Q: What does r²SCAN ΔSCF on r²SCAN+rVV10 geometries give for a surface O atom (bonded to 2 Hf, and to Si of the adsorbate; 0.1 Å above the adsorbate-free surface's top heavy atom; one of 2 alike) beside the adsorbed product of the step SiCl3* → SiCl2* + Cl* (earlier: Si2Cl6 dissociates at its bond to SiCl3; SiCl3 = trichlorosilyl) on clean monoclinic HfO2(-111) slab (coverage 0.76 per nm²) (remark: its lab check passed, but had no case like this; the product may have lower forms)?
A: The core-level O 1s binding energy (from the vacuum level of the adsorbate-free surface, calibrated to one measured line) is 536.79 eV, the core-level O 1s binding-energy shift (relative to the substrate's own line) is 1.31 eV, the initial-state part of the O 1s shift (relative to the substrate's own line) is 0.64 eV and the final-state (screening) part of the O 1s shift (relative to the substrate's own line) is 0.67 eV.

Q: What does r²SCAN ΔSCF on r²SCAN+rVV10 geometries give for an O atom (in C3H7O2V; bonded to V) of the adsorbed product of the step O-H* + O-VO(OiPr)2* → (O)2VO(OiPr)* + iPrOH (earlier: VO(OiPr)3 binds at O-H and loses OiPr as iPrOH) on SiO2 (amorphous, 4.1 surface OH per nm²) (coverage 0.69 per nm²) (remark: its lab check passed, but had no case like this; one small patch, and a learned potential made the glass; the surface is metastable, as it has a lower form; the product may have lower forms)?
A: The core-level O 1s binding energy (from the vacuum level of the adsorbate-free surface, calibrated to one measured line) is 537.24 eV, the core-level O 1s binding-energy shift (relative to the substrate's own line) is -0.96 eV, the initial-state part of the O 1s shift (relative to the substrate's own line) is 0.39 eV and the final-state (screening) part of the O 1s shift (relative to the substrate's own line) is -1.35 eV.